Calculated properties

At the GAM level, a (100)-oriented surface of Sc4SiTe3 in I4/mmm (t_film = 11.4 Å) shows an electron work function of 3.46 eV.
According to PBEsol, MoWMnAl in F-43m has a DOS near EF (about ±0.4 eV) of 0.888 states/eV per atom, a spin polarization near the Fermi level of -21.93 % and a largest local spin magnetic moment μ_spin of 1.693 μB.
At the HLE17 level, face-centered cubic Au shows a DOS near EF (about ±0.4 eV) of 0.272 states/eV per atom.
According to PBEsol, an Al_Pd^{0} center in Mg3Pd4Al in I4/mmm (32-atom cell, chemical potentials of the pure elements) has a defect formation energy of 1.40 eV.
According to MACE-MPA-0 (machine-learned potential), ScAgSnS3 in Cmcm has a lowest optical-branch frequency at the BZ center (negative for an imaginary mode) of -32.05 cm⁻¹.
According to BEEF-vdW, 1T'-TaTe2 in C2/m has a DOS near EF (about ±0.4 eV) of 0.422 states/eV per atom.
At the HSE06 level, a (100)-oriented surface of LaMn2SiN in Cmcm (t_film = 3.8 Å) (remark: not the ground state) shows a DOS near EF (about ±0.2 eV) of 0.400 states/eV per atom and a largest local spin magnetic moment μ_spin of 3.187 μB.
According to GW (G₀W₀@r2SCAN), an In_B center in CuBO2 in I-42d (substitution level 1/10) has a calculated width of the largest electronic gap close to EF of 1.621 eV and a calculated electronic gap between occupied and empty levels of 1.621 eV.
At the r2SCAN level, a (010)-oriented surface of SrYCuSe3 in P21/m (t_film = 8.1 Å) shows a VBM depth below vacuum of 4.95 eV.
At the r2SCAN level, a Mn_Fe center in L12 FePd3 (substitution level 1/8) (remark: doubtful: it includes the strain energy of another functional's geometry) shows an energy of substitution of -1.02 eV.
At the r2SCAN level, ordered In0.75Al0.25N in Pmm2 shows a lattice parameter a of 3.401 Å, a lattice constant b of 6.873 Å and a c-axis lattice parameter of 4.834 Å.
According to PBEsol+DMFT, Ni substituting for Si in chalcopyrite ZnSiAs2 in I-42d (1 in 10) has a largest persistent d-electron local moment in the paramagnet of 0.077 μB and a largest instantaneous d-shell moment m_inst of 0.842 μB.